Calculated properties

| Formula | Space group | Case | Method | Remark | Result |
|---|---|---|---|---|---|
| ordered Ga1.75Al0.25O3 | R-3 | - | hybrid DFT (HSE06) | - | calculated band gap 5.01 eV |
| ordered Ga0.875Al0.125P | F-43m | - | hybrid DFT (HSE06) | - | calculated band gap with spin-orbit coupling 2.23 eV |
| Mg3Se2S | C2 | neutral magnesium vacancy | r²SCAN+rVV10 | - | change of the net moment by a vacancy 2 μB |
| Zr3V2Si3C (21-30) | P6_3/mcm | - | DFT (r2SCAN) | - | surface energy 2.17 J/m2 |
| TaWFeCoGeSi (02-1) | P1 | nonmagnetic calculation | DFT (r2SCAN) | may be polar | surface energy 2.97 J/m2 |
| Ni4Ge3P9 | R-3 | - | DFT (r2SCAN) | - | density 4.93 g/cm³; energy above competing phases 38 meV/atom; cohesive energy 4.09 eV/atom; states at Fermi level 0.34 per eV per atom |
| alpha-ZnSO4 | - | - | DFT (r2SCAN) | - | calculated least direct gap 4.87 eV |
| Li2Sn2Te3 | P-3m1 | - | DD-RSH-CAM with spin-orbit coupling | - | calculated band gap 0.86 eV |
| Tl3BiSe3 | R3m | - | DFT (r2SCAN) | - | formation energy -0.43 eV/atom |
| Pd3Pt3Sn2 (0001) | P6_3/mmc | slab: large | BEEF-vdW, on RPBE's structures | - | adsorption energy of H by BEEF-vdW -0.46 eV; adsorption energy of CO by BEEF-vdW -1.64 eV; adsorption energy of H less that of CO by BEEF-vdW 1.18 eV |
| Hf2RePt | Fm-3m | (110) surface | DFT (r2SCAN) | - | work function 4.38 eV |
| BaLa2ZnTe5 | I4/mcm | - | r²SCAN+rVV10 | - | bulk modulus 44 GPa |
| 2H-WSeS | - | - | DFT (r2SCAN) | - | formation energy -0.75 eV/atom |
| Sr4OsN4 | P-1 | - | hybrid DFT (HSE06) | - | calculated least direct gap 0.62 eV; calculated band gap with spin-orbit coupling 0.54 eV |
| Cd3(SH)S2Cl | Pmn21 | - | hybrid DFT (HSE06) | - | calculated band gap 2.88 eV |
| Co7Al3 (010) | C2/m | - | DFT (r2SCAN) | - | work function 4.84 eV |